{"formula": "Mo2W2SeTe7", "sg": "#6", "xc": "rev-vdW-DF2", "remark": "doubtful", "electron effective mass m* [m0]": 0.48}
{"formula": "MoWSe3Te", "sg": "#31", "case": "nanosheet, 1 layer", "xc": "optB88-vdW", "electron effective mass m* [m0]": 0.54}
{"formula": "Sb2STe2", "sg": "#160", "xc": "PBEsol+D3(BJ)", "remark": "doubtful", "electron effective mass m* [m0]": 0.10}
{"formula": "lutetium tantalum oxide (LuTaO4)", "sg": "#141", "xc": "r2SCAN", "electron effective mass m* [m0]": 0.57}
{"formula": "InScGeSiO7", "sg": "#1", "xc": "PBE", "electron effective mass m* [m0]": 0.44}
{"formula": "β-GaSe", "sg": "#194", "case": "nanosheet, 1 layer", "xc": "LDA", "electron effective mass m* [m0]": 0.15}
{"formula": "1T-HfS2", "case": "nanosheet, 3 layers", "xc": "optB88-vdW", "electron effective mass m* [m0]": 0.47}
{"formula": "Pb6Te2SSe3", "sg": "#8", "xc": "r2SCAN", "remark": "doubtful", "electron effective mass m* [m0]": 0.21}